Within r²SCAN+rVV10, Hf(OMe)4 adsorbed on amorphous Al2O3 with 7.2 OH per nm² (coverage 0.90 per nm², intact) (remark: not checked against measurements; partly dissociated, with a bond stretched by over 18%; one small patch, and a learned potential made the glass; counts from the monomer, though the vapour can be largely dimers; the surface is metastable, as it has a lower form; a bond of the surface opens) is found to have an adsorption energy, negative when adsorption is favourable of -2.99 eV. SiH(NMe2)3 adsorbed on hydroxylated hexagonal La2O3(0001), with 10.0 OH per nm² (0.83 intact molecules per nm²) was studied in ωB97M-V//r²SCAN+rVV10 (remark: not checked against measurements; one of several forms of this termination; the surface is metastable, as it has a lower form), where its adsorption energy, negative when adsorption is favourable equals -0.88 eV. Si-terminated HfSi(210) (lattice constants b < c < a) with adsorbed CH3NH2 was studied in optB88-vdW//rev-vdW-DF2 (remark: the same calculation in rev-vdW-DF2 missed its lab check), where its surface binding energy of the adsorbate, Eb (negative if bound) equals -1.52 eV and its formation energy referenced to gas-phase CH4, NH3 and H2 equals -0.49 eV. SiCl4 adsorbed on Si(111), with one H on each top Si atom (coverage 0.87 per nm², intact) was studied in RPBE-D3//r²SCAN+rVV10 (remark: not checked against measurements), where its adsorption energy, negative when adsorption is favourable equals -0.29 eV. Within optB88-vdW//rev-vdW-DF2, CH3/Ru(0001) with 1.3 EtCp nm⁻² preadsorbed (supercell area of 1.59 nm²) (remark: the same calculation in rev-vdW-DF2 missed its lab check on clean surfaces) is found to have a surface binding energy of the adsorbate, Eb (negative if bound) of -2.20 eV. Within rev-vdW-DF2//r²SCAN+rVV10, CH2F2 adsorbed on the fluorinated m-HfO2(-111) surface with a surface F density of 18.3 nm⁻² (0.76 intact molecules per nm²) (remark: not checked against measurements; the surface is metastable, as it has a lower form) is found to have an adsorption energy, negative when adsorption is favourable of -0.33 eV. thiophene adsorbed on TiN(111), with a full layer of O in the places of the next N, and H on one O in three (1.08 intact molecules per nm²) was studied in r²SCAN+rVV10 (remark: not checked against measurements; an idealized termination), where its adsorption energy, negative when adsorption is favourable equals -0.53 eV. Within RPBE//rev-vdW-DF2, Mo(CH2CHCH2)Cp(CO)2 adsorbed on Mo(110) precovered with 4.6 O per nm² (supercell area of 1.75 nm²) (remark: the same calculation in rev-vdW-DF2 missed its lab check on clean surfaces) is found to have a surface binding energy of the adsorbate, Eb (negative if bound) of -1.58 eV. MoO2Cl2 adsorbed on the hydroxylated (10-10) surface of wurtzite ZnO carrying 3.0 terminal OH, 3.0 bridging OH and 3.0 H2O per nm² (0.75 intact molecules per nm²) was studied in RPBE-D3//r²SCAN+rVV10 (remark: not checked against measurements; at best metastable, as a reacted form is lower in r2SCAN+rVV10; a bond of the surface opens), where its adsorption energy, negative when adsorption is favourable equals -1.04 eV. Within rev-vdW-DF2, CoCp(CO)2 adsorbed on bare NiSi(010), in the setting Pnma, whose b is the shortest axis (0.89 intact molecules per nm²) (remark: not checked against measurements; may include a relaxation of the slab itself; partly dissociated, with a bond stretched by over 18%; the thin slab distorts; the surface is metastable, as it has a lower form; a bond of the surface opens) is found to have an adsorption energy, negative when adsorption is favourable of -2.34 eV. H2O adsorbed on the clean InP(110) surface (0.68 intact molecules per nm²) was studied in rev-vdW-DF2//r²SCAN+rVV10 (remark: the same calculation in r2SCAN+rVV10 missed its lab check), where its adsorption energy, negative when adsorption is favourable equals -0.84 eV. Within rev-vdW-DF2, Al/Sc-terminated Al3Sc(111) with adsorbed AlH3 (remark: this method missed its lab check; some starts fell apart, so it may be short-lived) is found to have a surface binding energy of the adsorbate, Eb (negative if bound) of -1.92 eV and a formation energy using bulk aluminum and the gas-phase H2 molecule as references of -0.54 eV. NH3 adsorbed on the β-Si3N4(0001) surface bearing 6.0 F and 6.0 NH groups per nm² (0.67 intact molecules per nm²) was studied in CCSD(T)-corrected RPA+rSE//r²SCAN+rVV10 (remark: not checked against measurements), where its adsorption energy, negative when adsorption is favourable equals -0.39 eV. AlCl3 adsorbate on a substrate-free WSe2 monolayer (0.66 intact molecules per nm²) was studied in HSE06-D3//r²SCAN+rVV10 (remark: not checked against measurements; counts from the monomer, though the vapour can be largely dimers), where its adsorption energy, negative when adsorption is favourable equals -1.15 eV. AsCl3 adsorbed on α-cristobalite SiO2(101) with 4.9 single silanols per nm² (coverage 0.61 per nm², intact) was studied in HSE06-D3//r²SCAN+rVV10 (remark: the same calculation in r2SCAN+rVV10 missed its lab check), where its adsorption energy, negative when adsorption is favourable equals -0.65 eV. Within RPBE//rev-vdW-DF2, cyclo[CH(SiH3)CHCHCHCH]/IrSi(011), Si-terminated (axes b < a < c) (remark: the same calculation in rev-vdW-DF2 missed its lab check; some starts fell apart, so it may be short-lived) is found to have a surface binding energy of the adsorbate, Eb (negative if bound) of -0.45 eV and a formation energy referenced to gas-phase SiH4, CH4 and H2 of 6.23 eV. Within RPBE, Cu(111) with adsorbed C2H5 and no other surface species or termination layer (1.14 intact molecules per nm²) (remark: the same calculation in r2SCAN+rVV10 missed its lab check) is found to have an adsorption energy, negative when adsorption is favourable of -0.73 eV. SiF(CH3)3 on the (111) surface of iridium was studied in optB88-vdW//rev-vdW-DF2 (remark: the same calculation in rev-vdW-DF2 missed its lab check), where its surface binding energy of the adsorbate, Eb (negative if bound) equals -0.52 eV and its formation energy w.r.t. CH4(g) + SiH4(g) + HF(g) + H2(g) equals -1.29 eV. Within r²SCAN+rVV10//rev-vdW-DF2, SiF3I adsorbed on Si-terminated NbSi2(10-12) (remark: the same calculation in rev-vdW-DF2 missed its lab check) is found to have a surface binding energy of the adsorbate, Eb (negative if bound) of -0.36 eV and a formation energy w.r.t. HF(g) + SiH4(g) + HI(g) + H2(g) of -5.10 eV. atomic Br adsorbed on bare cubic TaN(100), distorted (at an adsorbate coverage of 0.65 per square nanometre) was studied in vdW-DF2 (remark: the same calculation in r2SCAN+rVV10 missed its lab check; the thin slab distorts; the surface is metastable, as it has a lower form), where its adsorption energy, negative when adsorption is favourable equals -3.55 eV and its binding energy relative to ½ Br2 (negative = more stable than ½ Br2) equals -2.50 eV. Within rev-vdW-DF2//r²SCAN+rVV10, SiH4 on rutile TiO2(110) with a fluorinated surface of 5.2 terminal and 5.2 bridging F per nm² (0.87 intact molecules per nm²) (remark: not checked against measurements; depends on the slab's thickness; the surface is metastable, as it has a lower form; at best metastable, as a reacted form is lower in r2SCAN+rVV10) is found to have an adsorption energy, negative when adsorption is favourable of -0.15 eV. SiI2 surface species on an WSi2(112) slab (tetragonal, Si-terminated) was studied in RPBE//rev-vdW-DF2 (remark: the same calculation in rev-vdW-DF2 missed its lab check; a pose with a barely broken bond is lower; some starts fell apart, so it may be short-lived), where its surface binding energy of the adsorbate, Eb (negative if bound) equals -1.52 eV and its formation energy referenced to gas-phase HI, SiH4 and H2 equals -1.55 eV. SiH2Cl2 adsorbed on bare Si0.5Ge0.5(100), with buckled dimers (p(2×2)) (coverage 0.82 per nm², intact) was studied in HSE06-D3//r²SCAN+rVV10 (remark: the same calculation in r2SCAN+rVV10 missed its lab check; one random arrangement of the alloy; at best metastable, as a reacted form is lower in r2SCAN+rVV10), where its adsorption energy, negative when adsorption is favourable equals -0.62 eV. Within RPBE//rev-vdW-DF2, AlF2I adsorbed on Al-terminated γ-TiAl(110) (remark: the same calculation in rev-vdW-DF2 missed its lab check) is found to have a surface binding energy of the adsorbate, Eb (negative if bound) of -1.59 eV and a ΔEf [Al(s), HF(g), HI(g), H2(g) reference] of -4.82 eV.